* ZrN in Fm$\bar{3}$m, no. 225, interstitial W diffusion: HSE06 on r²SCAN geometries (remark: not checked against measurements; a hybrid on so coarse a k-mesh is unreliable in a metal) barrier to long-range 3D migration 1.80 eV
* gaseous Mo(NH3)⁻, anion of: amminemolybdenum: ωB97M-V//ωB97X-D3(BJ) (remark: the ion is at best metastable) GS spin multiplicity 6
* *SiF(CH$_3$)$_2$ → *Si(CH$_3$)$_2$ + *F over Ru(0001): RPBE//rev-vdW-DF2 (remark: not checked against measurements) ΔE$_{rxn}$ (species adsorbed separately) 0.63 eV
* substrate-free Hf$_{0.5}$Zr$_{0.5}$O$_2$ film 8 cation layers thick, cut parallel to the (101) plane of the monoclinic P21/c crystal, Hf and Zr in alternate planes, bare: r²SCAN+rVV10 (remark: not checked against measurements) cation interlayer distance d_1,2, counted from the surface and averaged over the two sides of the slab 1.236 Å, cation interlayer distance d_2,3, counted from the surface and averaged over the two sides of the slab 1.970 Å, cation interlayer distance d_3,4, counted from the surface and averaged over the two sides of the slab 1.611 Å, cation interlayer distance d_4,5, counted from the surface and averaged over the two sides of the slab 1.743 Å
* B substituting for one Al atom at a depth of 2.4 Å in Al(111), B relaxes off the site: BEEF-vdW on rescaled rev-vdW-DF2 geometries (remark: the same calculation in rev-vdW-DF2 missed its lab check on pure metals; a whole plane shifted sideways, so it may depend on the slab's size; metastable, as a structure with a displaced host atom lies lower) substitution energy of B for Al (B referenced to gas-phase BH$_3$ minus 3/2 H$_2$, Al to solid Al) 0.90 eV, E$_{seg}$ (vs. equivalent site 4.7 Å deep, negative when this site is preferred) -0.14 eV
* amorphous InGaZnO4, O atom (neighbours Ga at 1.92 Å (which has 5 O), Zn at 1.97 Å (4 O), Zn at 2.06 Å (5 O), In at 2.18 Å (5 O)), defect-free, quenched sample 8: HSE06 ΔSCF on r²SCAN geometries (remark: not checked against measurements; a learned potential made the glass) O 1s core-level binding energy shift relative to the O average in the defect-free film 0.05 eV
* alpha-quartz SiO$_2$, Ga incorporated on the Si sublattice neighboring an interstitial H atom ($\mathrm{Ga_{Si}}$–$\mathrm{H_{i}}$), charge 0, C1 symmetry, local vibrational mode: the only one, mainly a stretch of O-H: HSE06 at r²SCAN's lattice harmonic vibrational wavenumber 3589 1/cm
* Σ77 (645)[11-2] symmetric tilt grain boundary in bcc Mo: LAK + Landauer transport (remark: the same calculation in r2SCAN missed its lab check) specific resistance 0.830 fΩ m², mean electron reflectance 49.0 %, Landauer G/A 0.5905 ×10¹⁵ S/m²
* Si in Fd-3m, interstitial B at the perfect 60° dislocation, Burgers vector 1/2⟨110⟩, line along ⟨110⟩, glide plane (111), core structure: glide set, with a 5/7 ring and its core atoms paired along the line, one defect per 15.4 Å of line: HSE06 on r²SCAN geometries (remark: the same calculation in r2SCAN missed its lab check) binding energy to the dislocation (positive = attractive) for a mid-gap Fermi level, charge state -1 at the core and +1 in the bulk 2.19 eV, E$_b$ to the dislocation (q = +1, E$_b$ > 0 attractive) 1.81 eV, E$_b$ to the dislocation (q = -1, E$_b$ > 0 attractive) 2.82 eV
* t-ZrO$_2$ (001) slab in vacuum (P42/nmc, 6 cation layers), indexed on a 3.6 × 3.6 × 5.2 Å cell, with 1 H2O taken up on each face per 26 Å² cell: one-shot HSE06 on r²SCAN+rVV10 orbitals and geometries (remark: not checked against measurements; the film left that phase as it relaxed, and what it became depends on the search; sensitive to the arrangement of H; the k-mesh can miss a band edge) ionisation potential averaged over the two faces 7.91 eV, electron affinity E$_{vac}$ − E$_C$ (avg. of both sides) 2.22 eV, computed bandgap (counting any surface states) 5.69 eV
* a-GaZnO (Ga:Zn = 1:1), O atom (bonded to 1 Ga and 3 Zn; 3.20 Å from the defect) at an O vacancy holding two H (charge 0; as two H on metals; the missing O was bonded to 2 Ga and 2 Zn; nearest metals Ga at 1.9 Å, Zn at 2.3 Å, Zn at 2.7 Å, Zn at 3.0 Å and Ga at 3.0 Å): HSE06 on r²SCAN geometries (remark: such values missed their lab check; a learned potential made the glass) nuclear quadrupole coupling constant C_Q of ¹⁷O 1.91 MHz
* SnCuLu in P6$_3$mc, no. 186, r2SCAN structure: HSE06 v$_F$ (Fermi-surface average) 7.43 ×10⁵ m/s
* aqueous-phase oxidation of SiF$_3$-SiH$_3$ (a model cluster for silicon) by HO$_2$⁻ at the Si-Si bond, 3 further explicit waters, etchant at 1 mol/L, an alternative to the lowest path found, multistep oxidation: ωB97M-V/SMD//B3LYP-D4 (remark: this method missed its lab check) ΔG‡ at 25 °C (maximum rise in G from the reactants or any prior minimum) 66.2 kJ mol⁻¹
* AlB2-type ScB$_2$ in P6/mmm, no. 191: TASK (remark: not checked against measurements) a-axis ρ₀λ figure of merit in the constant-mean-free-path approximation 10.2 ×10⁻¹⁶ Ω m², ρλ along the c axis at constant λ 12.9 ×10⁻¹⁶ Ω m², direction-averaged ρ₀λ product (constant mean free path approximation) 11.0 ×10⁻¹⁶ Ω m²
* Cl at the Rh/TaN coincidence phase boundary, (111) plane of Rh against the N-terminated (0001) plane of WC-type TaN, substituting on the most open Rh site, one solute atom per 1.00 nm², matched at 16:13 surface cells, rotated by 13.9°, TaN strained by 1.5% and 1.5%: r2SCAN (remark: not checked against measurements; an idealized interface, with no sites tried inside the TaN) E$_{seg}$ vs. substitutional solute in bulk Rh (E$_{seg}$ < 0: segregation favored) -0.05 eV
* AlN, Y incorporated on the Al sublattice neighboring a missing Al atom (YAl–VAl), in its lowest form at each charge: r2SCAN (remark: not checked against measurements) relaxation volume for q = -1, E$_F$ at the VBM 14.4 Å³, relaxation volume in charge state -1 with the Fermi level at the conduction band minimum 7.6 Å³, sensitivity of the defect formation energy to biaxial tensile strain in the (001) plane, charge state -1, electron chemical potential at the VBM -571 meV/%, strain derivative of the defect formation energy for uniaxial stress along [100] (tensile strain positive), charge state -1, E$_F$ at the VBM, minimum over defect orientations -216 meV/%, strain coefficient of the formation energy (tension positive) for uniaxial loading along [100] with free lateral relaxation, most positive over orientations, charge -1, Fermi level at E$_V$ -180 meV/%